Simulation summary

Crystal; Space group; System; Method; Calculated Eg of the input bands (negative values indicate overlap) [eV]
Bi3W2SbO12; P1; temperature: 900, doping: 19; r²SCAN's bands with HSE06's correction to the gap (without spin-orbit coupling); 2.80